Calculated properties

According to RPBE, Mo transport along the coincidence interface of Ru(0001) with TiN(111), N-terminated (matched at 16:13 surface cells, rotated by 13.9°, TiN strained by 0.3% and 0.3%) (remark: the same calculation in r2SCAN missed its lab check; an idealized interface) has a relative energy of substitutional Mo, referenced to the most stable Mo state there of 0.00 eV and an energy of the Mo_Ru–v_Ru pair above the most favourable Mo configuration there of 0.69 eV.
According to transition-state theory with Eckart tunneling on r2SCAN-D4//ωB97X-D3(BJ), the gas-phase ligand exchange MoH2(EtCp)2 + Zn(C2H5)2 → MoH(C2H5)(EtCp)2 + ZnH(C2H5) (remark: not checked against measurements) has a log₁₀[k∞(100 °C)/(cm³ molec⁻¹ s⁻¹)] of -39.9, a log₁₀[k∞(200 °C)/(cm³ molec⁻¹ s⁻¹)] of -34.9, a log₁₀[k∞(300 °C)/(cm³ molec⁻¹ s⁻¹)] of -31.6 and a log₁₀[k∞(400 °C)/(cm³ molec⁻¹ s⁻¹)] of -29.3.
According to optB88-vdW on rev-vdW-DF2 geometries, an ordered monolayer of the sulfonic acid C8H18O3S (R-SO3H → RSO3* + ½ H2, R = octyl) on clean iridium (111) surface (4.49 molecules per nm², 2 per cell) (remark: not checked against measurements; a thicker slab probably binds a little more strongly) has a SAM formation energy per molecule vs the unfunctionalized surface and gas-phase precursor (negative if exothermic) of -1.88 eV.
According to PBEsol on r2SCAN+rVV10 geometries, anatase TiO2 co-doped with 1 Be and 1 W on Ti sites per 16 formula units (lowest arrangement found, stress-free, space group P1, the ideal anatase cell's axes a ≤ b) (remark: not checked against measurements) has a mean Born effective charge Z*aa of Ti of 6.42 e, a mean Born effective charge Z*bb of Ti of 6.30 e, an average Born effective charge of Ti along the c axis of 5.59 e, a mean Born effective charge Z*aa of W of 7.87 e, a mean Born effective charge Z*bb of W of 7.79 e and an average Born effective charge of W along the c axis of 6.64 e.
According to r2SCAN on PBEsol geometries, randomly placed Pd atoms on Al sites in scandium trialuminide (Al3Sc) (Pm-3m, no. 221) (2.9 per 100 lattice sites, or 4% of the Al sites) has an approximate Sc share of the projected DOS at the Fermi level of 68 %, an approximate Al share of the projected DOS at the Fermi level of 26 % and an approximate Pd share of the projected DOS at the Fermi level of 6 %.
According to HSE06 on r2SCAN geometries, an O atom (neighbours Ga at 1.90 Å (which has 4 O), Ga at 1.90 Å (3 O), Ga at 1.97 Å (5 O); 2.42 Å from the defect) at an O vacancy holding one H (charge -1; as H on metal; the missing O was bonded to 3 Ga; nearest metals Ga at 1.7 Å, Ga at 1.8 Å, Ga at 2.2 Å, In at 3.2 Å and Ga at 3.4 Å) in amorphous ternary oxide containing indium and gallium in a mole ratio of 1 to 5 (remark: such values missed their lab check; a learned potential made the glass; metals trap two of the electrons, and in HSE06 such forms are almost never as stable as charge +1) has a ¹⁷O C_Q of 6.49 MHz and a quadrupole asymmetry parameter η of 0.67.
According to r2SCAN on r2SCAN+rVV10 geometries, a C atom (bonded to H and 2 C, and to Ni of the surface) of intact adsorbed RuCp2 on NiSi(010) (clean surface, Pnma indexing, b = shortest axis) (coverage 0.89 per nm²) (remark: the thin slab distorts; the surface is metastable, as it has a lower form; partly dissociated, with a bond stretched by over 18%) has a ground-state q_Bader(C) of -0.12 e, a Q_Bader of C (final state, incl. core-hole charge) of -1.27 e and a Bader electrons gained by the adsorbate upon core-hole creation (overestimates the charge transfer) of 0.80.
According to r2SCAN+rVV10, the etch step Br2(g) → Br (on 1 Ge) + Br (on 1 O) (Br2 breaking its Br-Br bond) on bare rutile GeO2(110) (1.07 nm² cell) (remark: not checked against measurements; may be too low, as electrons may enter the slab's coarsely sampled conduction band; sensitive to the slab's thickness) has a forward barrier from the adsorbed state of 1.14 eV, an energy of the transition state with respect to the infinitely separated reactants of 0.39 eV, an energy barrier for the reverse reaction of 0.88 eV and an effective barrier (largest energy rise from an earlier to a later state along the pathway) of 1.14 eV.